amorphous Ge34S40Te26; r2SCAN with HSE06's shift (remark: a learned potential made the glass); refractive index n at λ = 1550 nm 2.843
amorphous Si–K–Y–O (25.1 at.% Si, 6.4 at.% K, 6 at.% Y and 62.5 at.% O); r2SCAN+rVV10 (remark: a learned potential made the glass); mass density (ρ) 2.798 g/cc; modulus of elasticity 54.7 GPa; mean coordination of the cations 4.95; average bond length 2.091 Å; formation energy relative to the pure elements -3.05 eV atom⁻¹
amorphous Zr50Bi38Ti12 oxide; r2SCAN+rVV10 (remark: a learned potential made the glass); mass density (ρ) 6.570 g/cc; modulus of elasticity 86.7 GPa; mean coordination of the cations 5.86; average bond length 2.173 Å; formation energy relative to the pure elements -2.81 eV atom⁻¹
amorphous SiTe (atomic ratio Si:Te = 31:69); r2SCAN with HSE06's shift (remark: a learned potential made the glass); refractive index n at λ = 1550 nm 2.976
amorphous Hf–Zr–Nb–O (22.9 at.% Hf, 6.2 at.% Zr, 3.6 at.% Nb and 67.3 at.% O); r2SCAN+rVV10 (remark: a learned potential made the glass); mass density (ρ) 8.160 g/cc; modulus of elasticity 135 GPa; mean coordination of the cations 6.42; average bond length 2.101 Å; formation energy relative to the pure elements -3.61 eV atom⁻¹
amorphous SiC:H (25 at.% Si, 35 at.% C and 40 at.% H, 2.067 g/cm3); r2SCAN (remark: a learned potential made the glass); εs 6.66
amorphous GeSiS3; r2SCAN+D3 (remark: a learned potential made the glass); energy of formation (E_form) -0.464 eV atom⁻¹
amorphous Zn–W–Ge–O (26 at.% Zn, 7.9 at.% W, 5.5 at.% Ge and 60.6 at.% O); r2SCAN (remark: a learned potential made the glass); εs 12.8
amorphous Si–K–P–O (21.8 at.% Si, 11.5 at.% K, 5 at.% P and 61.8 at.% O); r2SCAN with HSE06's shift (remark: a learned potential made the glass); computed band gap energy by the Tauc method 6.54 eV; refractive index n at λ = 633 nm 1.478
amorphous WTiB (atomic ratio W:Ti:B = 71:16:13); r2SCAN (remark: a learned potential made the glass); mass density (ρ) 15.30 g/cc; average coordination number Z 12.4; average bond length 2.798 Å; formation energy relative to the pure elements 0.183 eV atom⁻¹
amorphous Ti–Nb–O (29.1 at.% Ti, 3.6 at.% Nb and 67.3 at.% O); r2SCAN (remark: a learned potential made the glass); εs 33.6
amorphous Zr72Nb28 oxide; r2SCAN+rVV10 (remark: a learned potential made the glass); mass density (ρ) 5.330 g/cc; modulus of elasticity 124 GPa; mean coordination of the cations 6.39; average bond length 2.094 Å; formation energy relative to the pure elements -3.42 eV atom⁻¹